crystal, symmetry, case, theory, calculated band gap [eV]
trigonal In4Al2PSb5, P3m1, -, TASK, 0.4
Ta4N5, I4/m, -1.5% uniaxial strain along [100], SCAN+rVV10, 0.0
tetragonal BaMgAg, P4/nmm, -, DFT (LDA), 0.0
Zr2TaS5Te, Cm, "+1% biaxial strain in the (001) plane, other dimensions held", HSE06+D3(BJ), 0.0
tetragonal Fr2NaLiSe2, P-4m2, uniaxial strain ∥ [100]: -1.5%, sX-LDA, 2.2
rhombohedral Sb2STe2, R-3m, -, hybrid DFT (HSE06), 0.4
rhombohedral ZrNb3Se8, R-3m, at the lattice parameters of ZrTi3Se8, hybrid DFT (HSE06), 0.0
orthorhombic Ta3Co, Cmcm, at the lattice parameters of Ta3Rh, hybrid DFT (HSE06), 0.0